According to r²SCAN, Cd₈Se₇Te (C2/m) has an average distance from the Cd site to its 6 nearest neighbors of 2.875 Å. At the GGA-PBEsol level, CdSb₂ (P2₁/m) shows an average distance from the Cd site to its 6 nearest neighbors of 2.991 Å. According to r²SCAN, Cd₂SeTe (Cm) has an average distance from the Cd site to its 6 nearest neighbors of 2.964 Å. At the LDA level, CaCdSi₂O₆ (C2/c) shows an average distance from the Cd site to its 6 nearest neighbors of 2.246 Å. According to GGA-PBE, Mg₇CdO₈ (P2/m) has an average distance from the Cd site to its 6 nearest neighbors of 2.294 Å. At the GGA-PBEsol level, MgCdAs₂O₇ (C2) shows an average distance from the Cd site to its 6 nearest neighbors of 2.248 Å. According to GGA-PBEsol, Cd₄SeSTe₂ (P2/m) has an average distance from the Cd site to its 6 nearest neighbors of 2.885 Å.